When a Zn atom (bonded to 3 O at 1.91 to 1.93 Å) in amorphous In-Zn-O with In:Zn = 1:2 (quenched, defect-free, sample ID 4) is calculated with LAK on r2SCAN geometries (remark: such values missed their lab check; a learned potential made the glass), the electric quadrupole interaction constant C_Q(⁶⁷Zn) is 47.3 MHz. When a Zn atom (bonded to 4 O; 3.40 Å from the defect) at an O vacancy (charge +2; the missing O was bonded to 4 Zn; nearest metals Zn at 2.1 Å, Zn at 2.4 Å, Zn at 2.6 Å, Zn at 3.0 Å and Ga at 3.2 Å) in amorphous Ga-Zn-O with Ga:Zn = 1:5 is calculated with r²SCAN (remark: such values missed their lab check; a learned potential made the glass; includes a lasting rearrangement of the glass), the electric quadrupole interaction constant C_Q(⁶⁷Zn) is 29.5 MHz and the η (EFG) is 0.24. We ran HSE06 on r2SCAN geometries on a Zn atom (neighbours O at 1.84, 1.91 and 1.92 Å; nearest metal Zn at 2.98 Å; 2.73 Å from the defect) at interstitial H (charge +1; as a hydroxyl; nearest metals Zn at 2.4 Å, In at 2.5 Å, Zn at 2.5 Å, In at 2.6 Å and Zn at 2.7 Å) in a-In–Ga–Zn–O with cation ratio In:Ga:Zn = 1:1:4 (remark: such values missed their lab check; a learned potential made the glass; includes a lasting rearrangement of the glass) and found that its electric quadrupole interaction constant C_Q(⁶⁷Zn) is 50.6 MHz and its η (EFG) is 0.69. We ran r²SCAN on a Zn atom (bonded to 4 O; 3.45 Å from the defect) at an O vacancy holding one H (charge -1; as H on metal; the missing O was bonded to 3 In; nearest metals In at 2.1 Å, In at 2.6 Å, In at 2.6 Å, Ga at 2.6 Å and Ga at 3.1 Å) in a-In–Ga–Zn–O with cation ratio In:Ga:Zn = 2:1:3 (remark: such values missed their lab check; a learned potential made the glass; the structure isn't a minimum in HSE06; it may ionize in a larger cell; metals trap two of the electrons, and in HSE06 such forms are almost never as stable as charge +1) and found that its electric quadrupole interaction constant C_Q(⁶⁷Zn) is 24.9 MHz and its η (EFG) is 0.38. We ran r²SCAN on a Zn atom (bonded to 4 O; 3.11 Å from the defect) at an O vacancy (charge +2; the missing O was bonded to 1 Ga and 3 Zn; nearest metals Ga at 1.8 Å, Zn at 2.2 Å, Zn at 2.3 Å, Zn at 2.3 Å and Zn at 3.1 Å) in amorphous Ga-Zn-O with Ga:Zn = 1:2 (remark: such values missed their lab check; a learned potential made the glass) and found that its electric quadrupole interaction constant C_Q(⁶⁷Zn) is 17.2 MHz and its η (EFG) is 0.87. We ran r²SCAN on a Zn atom (bonded to 5 O; 3.22 Å from the defect) at interstitial H (charge -1; as a hydroxyl; nearest metals Ga at 2.2 Å, Zn at 2.3 Å, In at 2.4 Å, In at 3.0 Å and In at 3.0 Å) in a-In–Ga–Zn–O with cation ratio In:Ga:Zn = 2:1:1 (remark: such values missed their lab check; a learned potential made the glass; it may ionize in a larger cell; metals trap two of the electrons, and in HSE06 such forms are almost never as stable as charge +1) and found that its electric quadrupole interaction constant C_Q(⁶⁷Zn) is 26.7 MHz and its η (EFG) is 0.72. We ran r²SCAN on a Zn atom (bonded to 4 O; 1.84 Å from the defect) at an O vacancy (charge +2; the missing O was bonded to 4 Zn; nearest metals Zn at 1.8 Å, Zn at 2.1 Å, Zn at 2.4 Å, Zn at 2.5 Å and Ga at 3.0 Å) in amorphous Ga-Zn-O with Ga:Zn = 1:1 (remark: such values missed their lab check; a learned potential made the glass) and found that its electric quadrupole interaction constant C_Q(⁶⁷Zn) is 23.8 MHz and its η (EFG) is 0.57. When a Zn atom (bonded to 4 O at 1.92 to 1.99 Å) in amorphous In-Zn-O with In:Zn = 1:5 (quenched, defect-free, sample ID 3) is calculated with LAK on r2SCAN geometries (remark: such values missed their lab check; a learned potential made the glass), the electric quadrupole interaction constant C_Q(⁶⁷Zn) is -9.6 MHz. When a Zn atom (bonded to 5 O; 3.38 Å from the defect) at interstitial H (charge -1; as H on metal; nearest metals Zn at 1.6 Å, In at 2.0 Å, In at 3.3 Å, In at 3.3 Å and Zn at 3.4 Å) in a-In–Ga–Zn–O with cation ratio In:Ga:Zn = 5:1:6 is calculated with LAK on r2SCAN geometries (remark: such values missed their lab check; a learned potential made the glass; usually not the lowest form at this charge), the electric quadrupole interaction constant C_Q(⁶⁷Zn) is -4.8 MHz. We ran r²SCAN on a Zn atom (bonded to 5 O; 3.27 Å from the defect) at interstitial H (charge +1; as a hydroxyl; nearest metals Ga at 2.4 Å, Zn at 2.6 Å, Zn at 2.6 Å, Ga at 2.8 Å and Zn at 3.1 Å) in a-In–Ga–Zn–O with cation ratio In:Ga:Zn = 1:3:6 (remark: such values missed their lab check; a learned potential made the glass) and found that its electric quadrupole interaction constant C_Q(⁶⁷Zn) is 11.3 MHz and its η (EFG) is 0.55. When a Zn atom (bonded to 5 O and 1 H; to 5 O without the defect; 2.13 Å from the defect) at interstitial H (charge -1; as H on metal; nearest metals Zn at 1.7 Å, Zn at 1.7 Å, Zn at 2.1 Å, In at 3.4 Å and Zn at 3.5 Å) in amorphous In-Zn oxide (In:Zn = 1:1) is calculated with LAK on r2SCAN geometries (remark: such values missed their lab check; a learned potential made the glass; usually not the lowest form at this charge; includes a lasting rearrangement of the glass), the electric quadrupole interaction constant C_Q(⁶⁷Zn) is 28.2 MHz. We ran LAK on r2SCAN geometries on a Zn atom (bonded to 4 O; 3.53 Å from the defect) at an O vacancy (charge 0; the missing O was bonded to 3 In; nearest metals In at 1.7 Å, In at 2.0 Å, In at 2.3 Å, Ga at 3.0 Å and Ga at 3.5 Å) in a-In–Ga–Zn–O with cation ratio In:Ga:Zn = 3:2:1 (remark: such values missed their lab check; a learned potential made the glass; the sign means little, as η is near 1) and found that its electric quadrupole interaction constant C_Q(⁶⁷Zn) is -7.4 MHz. When a Zn atom (bonded to 5 O; 3.55 Å from the defect) at interstitial H (charge +1; as a hydroxyl; nearest metals Ga at 2.3 Å, Zn at 2.4 Å, Zn at 2.4 Å, Ga at 2.7 Å and Ga at 3.0 Å) in a-In–Ga–Zn–O with cation ratio In:Ga:Zn = 1:4:1 is calculated with LAK on r2SCAN geometries (remark: such values missed their lab check; a learned potential made the glass; the sign means little, as η is near 1), the electric quadrupole interaction constant C_Q(⁶⁷Zn) is -27.4 MHz. We ran LAK on r2SCAN geometries on a Zn atom (bonded to 4 O at 1.93 to 1.96 Å) in a-In–Ga–Zn–O with cation ratio In:Ga:Zn = 2:3:1 (quenched, defect-free, sample ID 4) (remark: such values missed their lab check; a learned potential made the glass) and found that its electric quadrupole interaction constant C_Q(⁶⁷Zn) is 15.6 MHz. When a Zn atom (bonded to 4 O; 2.67 Å from the defect) at interstitial H (charge -1; as H on metal; nearest metals Zn at 1.6 Å, Zn at 1.7 Å, Zn at 2.7 Å, In at 2.9 Å and Zn at 3.2 Å) in amorphous In-Zn oxide (In:Zn = 1:3) is calculated with LAK on r2SCAN geometries (remark: such values missed their lab check; a learned potential made the glass; usually not the lowest form at this charge; includes a lasting rearrangement of the glass), the electric quadrupole interaction constant C_Q(⁶⁷Zn) is -8.1 MHz. When a Zn atom (bonded to 4 O; 3.72 Å from the defect) at an O vacancy (charge +2; the missing O was bonded to 1 Ga and 3 Zn; nearest metals Zn at 2.2 Å, Zn at 2.3 Å, Zn at 2.3 Å, Ga at 2.7 Å and Zn at 3.2 Å) in a-In–Ga–Zn–O with cation ratio In:Ga:Zn = 1:1:2 is calculated with LAK on r2SCAN geometries (remark: such values missed their lab check; a learned potential made the glass), the electric quadrupole interaction constant C_Q(⁶⁷Zn) is 12.4 MHz. We ran r2SCAN with semicore states on a Zn atom (bonded to 5 O at 1.98 to 2.15 Å) in a-In–Ga–Zn–O with cation ratio In:Ga:Zn = 5:1:3 (quenched, defect-free, sample ID 5) (remark: such values missed their lab check; a learned potential made the glass) and found that its electric quadrupole interaction constant C_Q(⁶⁷Zn) is 22.5 MHz.